DFT results

compound & symmetry & system & functional & remark & result \\
\hline
Ge(TeO$_3$)$_2$ & P2$_1$/c & native O interstitial (O$_\text{i}$) & r²SCAN with HSE06 band edges & further charges may be stable & (+/0) donor level above the valence band 1.03 eV; (+/0) donor level below the conduction band 4.35 eV; (0/2-) transition level above the valence band 3.25 eV; (0/2-) transition level below the conduction band 2.13 eV \\
ordered CdTe$_{0.25}$Se$_{0.75}$ & R3m & Se monovacancy (VSe), site at 0 0 0.56, multiplicity 3, Wyckoff letter a & DD-RSH-CAM & further charges may be stable & (2+/0) transition level above the valence band 0.92 eV; (2+/0) transition level below the conduction band 0.39 eV \\